First-principles data

Q: What does PET-OMat-S (machine-learned potential) give for BiRuTi2O6 (R3, No. 146)?
A: The volume per atom is 11.7 Å3/atom.